According to r2SCAN with HSE06 band edges, B vacancy in CaB2C2 (I4/mcm) (remark: further charges may be stable) has an emission width at 300 K (hole capture at charge +2) of 0.36 eV.

According to r2SCAN with HSE06 band edges, the magnesium self-interstitial (Mg(i)) in Mg2(SeO3)F2 (Pnma, #62) (remark: further charges may be stable) has an emission width at 300 K (hole capture at charge +1) of 0.89 eV.

According to r2SCAN+rVV10 with HSE06 band edges, interstitial Se in ScPSe3S (P-1) (remark: further charges may be stable) has an emission width at 300 K (electron capture at charge +1) of 0.37 eV.

According to r2SCAN+rVV10 with HSE06 band edges, a bromine-for-sulfur substitution (Br(S)) in GaS (gallium(II) sulfide) (P-6m2, #187) (2i site at (2/3, 1/3, 0.15)) has an emission width at 300 K (hole capture at charge 0) of 0.45 eV.

At the r2SCAN+rVV10 with HSE06 band edges level, a titanium vacancy (V(Ti)) in Ba2TiS4 (barium titanium sulfide) (P21/m, #11) shows an emission width at 300 K (electron capture at charge -1) of 0.58 eV.

At the r2SCAN+rVV10 with HSE06 band edges level, B on Si's site in SiSe2 (I-42d) (remark: further charges may be stable) shows an emission width at 300 K (electron capture at charge 0) of 0.41 eV.

At the r2SCAN with HSE06 band edges level, a cerium-for-barium substitution (Ce(Ba)) in BaSiN2 (Cmce, #64) shows an emission width at 300 K (hole capture at charge 0) of 0.46 eV.

At the r2SCAN with HSE06 band edges level, an oxygen vacancy (V(O)) in Ruddlesden-Popper SrLa2Al2O7 (2b (0, 0, 0.5)) (remark: further charges may be stable) shows an emission width at 300 K (hole capture at charge +1) of 0.72 eV.